DFT results

At the r²SCAN level, Ru at the Σ3 (111)[1-10] symmetric tilt grain boundary in fcc Cu (one solute atom per 0.66 nm²) (remark: this method missed its lab check) shows an E_seg,min (from a bulk Cu substitutional site, negative if bound) of 0.05 eV.